| Formula | Symmetry | Case | Method | Remark | Result |
|---|---|---|---|---|---|
| B1 In1 Sb2 | P-4m2 | substitutional Zn on the In site, doped with 12.5% zinc | GGA-PBE | - | density of states within about 0.4 eV of the Fermi energy 0.181 states/eV per atom |
| Al2 As1 B2 N2 P1 | P-6m2 | substitutional Te on the P site, on 1 of 4 sublattice sites | PBE+D4 | doubtful: it includes the strain energy of another functional's geometry | ΔE<sub>sub</sub> 3.04 eV |
| Cd1 Cu2(110) surface | I4/mmm | 6.5 Å thick film | GGA-PBE | - | density of states within about 0.2 eV of the Fermi energy 0.419 states/eV per atom |
| Pt3Se4Te2 | C2/m | (010) surface, 5.8 Å film | GGA-PBE | - | WF 5.29 eV |